- trigonal CaMg2OsH8 (calcium magnesium osmium hydride) (P-3m1): r2SCAN m_n* parallel to the (001) plane 0.85 m0, electron mass parallel to the c-axis 0.71 m0
- 2H-cuprous ferrite: r2SCAN+U m_n* parallel to the (001) plane 2.2 m0
- monoclinic Na2S4O6·2H2O (C2): r2SCAN electron mass parallel to the c-axis 0.49 m0
- TlHgF6 (P-1): r2SCAN+rVV10 effective electron mass at 12° to the [011] direction 5.2 m0, effective electron mass at 7° to the [01−1] direction 16 m0
- W2MoTe2Se4 (P3m1): r2SCAN+rVV10 m_n* parallel to the (001) plane 0.50 m0
- monoclinic C10H12FNO3 (P2_1): r2SCAN+rVV10 electron m* (∥ b) 1.3 m0, m_e*[100] 2.0 m0
- Na2LaYF8 (I-4m2): r2SCAN m_n* parallel to the (001) plane 36 m0, electron mass parallel to the c-axis 32 m0
- monoclinic UTa2O8 (uranium tantalum oxide) (C2/m): r2SCAN electron m* (∥ b) 20 m0
- orthorhombic KCr(PO4)F (Pna2_1): r2SCAN+U m_e*[100] 2.8 m0, electron mass parallel to the c-axis 5.7 m0, electron m* (∥ b) 39 m0
- C19H13N5O2 (Cc): r2SCAN+rVV10 electron mass 5° off the c-axis 17 m0, CB effective mass m_e* at 5° from the a* direction 45 m0
- orthorhombic Cs2SnI3Cl (Immm): r2SCAN+rVV10 electron m* (∥ b) 0.053 m0, m_e*[100] 1.2 m0
- tetragonal intermetallic RuAl3 (P4_2/mnm): r2SCAN m_n* parallel to the (001) plane 1.1 m0, electron mass parallel to the c-axis 0.50 m0
- trigonal KHoCr2O8 (potassium holmium chromium oxide) (P-3m1): r2SCAN m_n* parallel to the (001) plane 1.8 m0, electron mass parallel to the c-axis 12 m0
- monoclinic MnSb4Se7 (C2/m): r2SCAN+rVV10 electron m* (∥ b) 0.12 m0, electron effective mass along a direction 4° from [100] 0.15 m0, effective mass of electrons at an angle of 4° to the normal of the ab plane 0.55 m0
- triclinic CuFeIBr3 (P1): r2SCAN+U+rVV10 effective electron mass at 12° to the [110] direction 5.8 m0, effective electron mass at 12° to the [1−10] direction 15 m0
- orthorhombic Ba(BF4)F (Pmn2_1): r2SCAN electron m* (∥ b) 0.57 m0, m_e*[100] 0.59 m0, electron mass parallel to the c-axis 0.69 m0
- tetragonal Ag2CdCl4 (silver cadmium chloride) (I-42m): r2SCAN+rVV10 m_n* parallel to the (001) plane 0.37 m0, electron mass parallel to the c-axis 0.38 m0
- rhombohedral Ba6N2Te3 (R-3c): r2SCAN+rVV10 m_n* parallel to the (001) plane 1.9 m0, electron mass parallel to the c-axis 0.48 m0
- rhombohedral Ag3Sc3TiSe8 (silver scandium titanium selenide) (R-3m): r2SCAN m_n* parallel to the (001) plane 1.3 m0, electron mass parallel to the c-axis 2.9 m0
- monoclinic Rb2HfBr4Cl2 (C2/m): r2SCAN+rVV10 electron m* (∥ b) 1.0 m0, electron mass parallel to the c-axis 1.1 m0
- monoclinic LiHf2VF11 (lithium hafnium vanadium fluoride) (C2/m): r2SCAN+U electron mass parallel to the c-axis 2.4 m0
- La3O3(AsO4) (C2/m): r2SCAN electron mass parallel to the c-axis 0.67 m0, electron m* (∥ b) 0.68 m0, effective electron mass along a* 0.69 m0
- triclinic Mo4O11 (molybdenum oxide) (P1): r2SCAN+U [1−10]-direction electron mass 0.32 m0, effective electron mass at 15° to the [110] direction 6.9 m0, effective mass of electrons at an angle of 9° to the normal of the ab plane 23 m0
- BaFeCd2H8 (P-3m1): r2SCAN m_n* parallel to the (001) plane 0.92 m0, electron mass parallel to the c-axis 0.51 m0